First-principles data

| Compound | Case | Functional | log10(θ) at adsorption-desorption equilibrium for the intact molecule, 250 °C, reactions ignored |
|---|---|---|---|
| Ru (0001), bare | dicarbonyl(cyclopentadienyl)(ethyl)ruthenium adsorbed, 1.01 nm² cell, gas at 10 Pa | transition-state theory on r2SCAN+rVV10 | 0.0 |